When GaB2As3 (Imm2, No. 44) is calculated with DFT-PBEsol, the E_f is 0.0 eV/atom.